We ran r²SCAN ΔSCF on r²SCAN+rVV10 geometries on an N atom (in C8H19N2OW; bonded to C and W; one of 2 alike) of the adsorbed product of the step O-W(NtBu)2(NMe2)* + H2O → O-W(NtBu)2(OH)* + HNMe2 (earlier: W(NtBu)2(NMe2)2 binds at O-H and loses NMe2 as HNMe2) on α-cristobalite SiO2(101) with 4.9 single silanols per nm² (coverage 0.61 per nm²) (remark: not checked against measurements; the product may have lower forms) and found that its core-level N 1s binding-energy shift (relative to N bonded to C and W in gaseous W(NtBu)2(NMe2)2) is 0.61 eV, its initial-state part of the N 1s shift (relative to N bonded to C and W in gaseous W(NtBu)2(NMe2)2) is 0.97 eV and its final-state (screening) part of the N 1s shift (relative to N bonded to C and W in gaseous W(NtBu)2(NMe2)2) is -0.36 eV.

When an N atom (in C2H6N; bonded to 2 C, and to 2 Ru of the surface) of the adsorbed product of the step SiMe3(NMe2) → SiMe3* + NMe2* on Ru(0001)-p(2×2)-O (θ = 1/4, hcp sites) (adsorbed at an areal density of 0.99/nm²) is calculated with r²SCAN ΔSCF on r²SCAN+rVV10 geometries (remark: not checked against measurements; the product may have lower forms), the core-level N 1s binding-energy shift (relative to N bonded to 2 C and Si in gaseous SiMe3(NMe2), after adding the adsorbate-free surface's work function) is -0.14 eV, the initial-state part of the N 1s shift (relative to N bonded to 2 C and Si in gaseous SiMe3(NMe2), after adding the adsorbate-free surface's work function) is 3.19 eV and the final-state (screening) part of the N 1s shift (relative to N bonded to 2 C and Si in gaseous SiMe3(NMe2), after adding the adsorbate-free surface's work function) is -3.33 eV.

We ran HSE06 ΔSCF on r²SCAN geometries on the Si$_{\mathrm{Ga}}$–v$_{\mathrm{Ga}}$ pair in GaN (charge -2, atom: N with 3 Ga at 1.84 to 1.85 Å, 2.1 Å from the defect) (remark: such values missed their lab check) and found that its core-level N 1s binding-energy shift (relative to the perfect crystal) is -2.27 eV.

When the P$_{\mathrm{Si}}$–O$_{\mathrm{i}}$ pair in β-Si$_{3}$N$_{4}$ (space group No. 176) (charge -1, atom: N with 1 P at 1.69 Å and 2 Si at 1.76 to 1.77 Å, 1.7 Å from the defect) is calculated with HSE06 ΔSCF on r²SCAN geometries (remark: such values missed their lab check), the core-level N 1s binding-energy shift (relative to the same site in the perfect crystal) is 0.09 eV and the core-level N 1s binding-energy shift (relative to the mean over N's sites in the perfect crystal) is 0.19 eV.

We ran PBEsol ΔSCF on r²SCAN+rVV10 geometries on an N atom (in C6H18N3Zr; bonded to 2 C and Zr) of reacted Zr(NMe2)4 (split into C6H18N3Zr (on O and Zr) and C2H6N (on Zr)) on clean monoclinic ZrO$_{2}$($\bar{1}$11) surface (adsorbed at an areal density of 0.75/nm²) (remark: not checked against measurements; other products may be lower) and found that its core-level N 1s binding-energy shift (relative to N bonded to 2 C and Zr in gaseous Zr(NMe2)4) is 0.00 eV.

When an N atom (in C9H24HfN3; bonded to 2 C and Hf, and to Hf of the surface) of the adsorbed product of the step O-H* + Hf(NEtMe)4 → O-Hf(NEtMe)3* + HNEtMe on hydroxylated monoclinic HfO$_{2}$ (001) facet with 7.6 μ-OH groups per nm² (adsorbed at an areal density of 0.95/nm²) is calculated with HSE06 ΔSCF on r²SCAN+rVV10 geometries (remark: not checked against measurements; the product may have lower forms), the core-level N 1s binding-energy shift (relative to N bonded to 2 C and Hf in gaseous Hf(NEtMe)4) is 0.03 eV.

When an N atom (bonded to H and 2 C, and to Cu of the surface) of intact adsorbed HNMe2 on clean Cu(111) (adsorbed at an areal density of 1.14/nm²) is calculated with RPBE ΔSCF on r²SCAN+rVV10 geometries (remark: not checked against measurements), the core-level N 1s binding-energy shift (relative to N bonded to H and 2 C in gaseous HNMe2, after adding the adsorbate-free surface's work function) is -0.34 eV.

When an N atom (bonded to 2 C, and to Mo of the surface) of intact adsorbed pyridine on clean Mo(110) (adsorbed at an areal density of 0.89/nm²) is calculated with RPBE ΔSCF on r²SCAN+rVV10 geometries (remark: not checked against measurements), the core-level N 1s binding-energy shift (relative to N bonded to 2 C in gaseous pyridine, after adding the adsorbate-free surface's work function) is -2.00 eV.

When an N atom (bonded to 2 C and Zr, and to Ga of the surface; N-C 1.47 to 1.48 Å, N-Zr 2.26 Å, N-surface Ga 2.07 Å) of intact adsorbed ZrCp(NMe2)3 on amorphous InGaZnO4 with 6.9 OH per nm² (coverage 0.86 per nm²) is calculated with HSE06 ΔSCF on r²SCAN+rVV10 geometries (remark: not checked against measurements; one small patch, and a learned potential made the glass; the surface is metastable, as it has a lower form; at best metastable, as a reacted form is lower), the core-level N 1s binding-energy shift (relative to N bonded to 2 C and Zr in gaseous ZrCp(NMe2)3) is 0.98 eV.

We ran PBEsol ΔSCF on r²SCAN geometries on P$_{\mathrm{Si}}$ in sinoite (Si$_{2}$N$_{2}$O) (charge +1, atom: N with 1 P at 1.64 Å and 2 Si at 1.77 to 1.78 Å, 1.6 Å from the defect) (remark: such values missed their lab check) and found that its core-level N 1s binding-energy shift (relative to the perfect crystal) is 1.62 eV.

We ran HSE06 ΔSCF on r²SCAN geometries on Si on Al's site next to a vacancy of Al in wurtzite AlN (space group P63mc) (charge -2, atom: N with 1 Si at 1.68 Å and 2 Al at 1.83 to 1.84 Å, 1.7 Å from the defect) (remark: such values missed their lab check) and found that its core-level N 1s binding-energy shift (relative to the perfect crystal) is -1.61 eV.

We ran PBEsol ΔSCF on HSE06 geometries on an N atom (bonded to 1 H at 1.01 Å and 2 Si at 1.71 to 1.73 Å; 4.6 Å into the amorphous Si4O5N2 from the interface) in a stack of Si$_{4}$O$_{5}$N$_{2}$/Si(001) interface (remark: atoms' shifts narrowly missed their lab check; one small model of the interface) and found that its core-level N 1s binding-energy shift (relative to the mean line inside the amorphous Si4O5N2) is 0.43 eV, its initial-state part of the N 1s shift (relative to the mean line inside the amorphous Si4O5N2) is 0.14 eV and its final-state (screening) part of the N 1s shift (relative to the mean line inside the amorphous Si4O5N2) is 0.29 eV.

We ran HSE06 ΔSCF on r²SCAN geometries on Ge on Ga's site next to N on O's site in beta-Ga2O3 (space group C2/m) (charge 0, on the Ga site with 4 O at 1.84 to 1.87 Å and the O site with 4 Ga at 1.87 to 2.07 Å, atom: N with 1 Ge at 1.79 Å and 3 Ga at 1.98 to 2.03 Å, part of the defect) (remark: such values missed their lab check) and found that its core-level N 1s binding-energy shift (relative to N on O's site at charge -1) is 0.98 eV.

We ran HSE06 ΔSCF on an N atom (bonded to 3 Al at 1.77 to 1.82 Å; 0.2 Å from the defect's centre; 1.0 Å into the amorphous Al2O3 from the interface at the N face (000-1) of Al0.25Ga0.75N) at an O vacancy (charge 0; 1.1 Å into the amorphous Al2O3 from the interface at the N face (000-1) of Al0.25Ga0.75N) in a stack of Al$_{2}$O$_{3}$ film on the Al$_{0.25}$Ga$_{0.75}$N(0001) substrate (remark: atoms' shifts narrowly missed their lab check; one small model of the interface; the glass has partly ordered; atoms move off their sites) and found that its core-level N 1s binding-energy shift (relative to the same atom without the defect) is -1.33 eV.

When an N atom (bonded to 2 Si at 1.77 to 1.80 Å and 1 Ga at 1.99 Å; 2.7 Å from the defect's centre; 1.3 Å into the amorphous Si3N4 from the interface at the Ga face (0001) of GaN) at an N vacancy (charge +1; 1.5 Å into the amorphous Si3N4 from the interface at the Ga face (0001) of GaN) in a stack of polar-oriented GaN with Si$_{3}$N$_{4}$ overlayers is calculated with HSE06 ΔSCF (remark: atoms' shifts narrowly missed their lab check; one small model of the interface; a bond of the stack has broken; includes this model's interface dipole), the core-level N 1s binding-energy shift (relative to the mean line inside the GaN without the defect) is 0.14 eV.

When an N atom (in C5H4N; bonded to 2 C, and to Ir of the surface) of reacted pyridine (split into C5H4N (on Ir and O) and H (on Ir)) on Ir(111), with a quarter layer of O in fcc hollows (2×2) (coverage 0.98 per nm²) is calculated with RPBE ΔSCF on r²SCAN+rVV10 geometries (remark: not checked against measurements; other products may be lower), the core-level N 1s binding-energy shift (relative to N bonded to 2 C in gaseous pyridine, after adding the adsorbate-free surface's work function) is -0.16 eV.

We ran r²SCAN ΔSCF on Ga on In's site next to N on O's site in bixbyite In2O3 (space group Ia-3) (charge -1, on the In site with 6 O at 2.18 Å, atom: N with 1 Ga at 1.98 Å and 3 In at 2.11 to 2.17 Å, part of the defect) (remark: such values missed their lab check) and found that its core-level N 1s binding-energy shift (relative to N on O's site at charge -1) is 0.02 eV, its initial-state part of the N 1s shift (relative to N on O's site at charge -1) is -0.01 eV and its final-state (screening) part of the N 1s shift (relative to N on O's site at charge -1) is 0.03 eV.

We ran HSE06 ΔSCF on r²SCAN+rVV10 geometries on an N atom (in C9H24HfN3; bonded to 2 C and Hf, and to Zn of the surface; one of 2 alike) of the adsorbed product of the step Hf(NEtMe)4 → Hf(NEtMe)3* + NEtMe* on pristine (10$\bar{1}$0)-oriented slab of wurtzite-phase ZnO (adsorbed at an areal density of 0.75/nm²) (remark: not checked against measurements; the product may have lower forms) and found that its core-level N 1s binding-energy shift (relative to N bonded to 2 C and Hf in gaseous Hf(NEtMe)4) is 0.70 eV.

When an N atom (in C11H24HfN3; bonded to 2 C and Hf; N-C 1.45 Å, N-Hf 2.08 Å) of reacted HfCp(NMe2)3 (turned into C11H24HfN3 (with H from the slab, on O)) on hydroxylated anatase TiO2(001), with 4.7 terminal OH per nm² (coverage 0.78 per nm²) is calculated with r²SCAN ΔSCF on r²SCAN+rVV10 geometries (remark: not checked against measurements; the real surface's full reconstruction is left out; other products may be lower), the core-level N 1s binding-energy shift (relative to N bonded to 2 C and Hf in gaseous HfCp(NMe2)3) is -0.19 eV, the initial-state part of the N 1s shift (relative to N bonded to 2 C and Hf in gaseous HfCp(NMe2)3) is 0.66 eV and the final-state (screening) part of the N 1s shift (relative to N bonded to 2 C and Hf in gaseous HfCp(NMe2)3) is -0.85 eV.

We ran HSE06 ΔSCF on r²SCAN geometries on the v$_{\mathrm{N}}$–H$_{\mathrm{i}}$ pair in c-BN (charge 0, atom: N with 4 B at 1.55 to 1.59 Å, 2.5 Å from the defect) (remark: such values missed their lab check) and found that its core-level N 1s binding-energy shift (relative to the perfect crystal) is 0.07 eV.

We ran RPBE ΔSCF on r²SCAN+rVV10 geometries on an N atom (bonded to 2 C, and to Al of the surface) of intact adsorbed pyridine on bare, unpassivated (110) NiAl (adsorbed at an areal density of 1.08/nm²) (remark: not checked against measurements) and found that its core-level N 1s binding-energy shift (relative to N bonded to 2 C in gaseous pyridine, after adding the adsorbate-free surface's work function) is -0.62 eV.

When an N atom (bonded to 2 C and Zr) of intact adsorbed ZrCp(NMe2)3 on bare (100)-oriented silicon surface with asymmetric dimers in a primitive (2×2) pattern (adsorbed at an areal density of 0.85/nm²) is calculated with PBEsol ΔSCF on r²SCAN+rVV10 geometries (remark: not checked against measurements; partly dissociated, with a bond stretched by over 18%), the core-level N 1s binding-energy shift (relative to N bonded to 2 C and Zr in gaseous ZrCp(NMe2)3) is 0.20 eV.